{"formula": "Hf2V5Ni3", "sg": "Cmcm", "xc": "DFT (r2SCAN)", "remark": "the magnetic order is undecided", "net moment [μB/atom]": 0.1}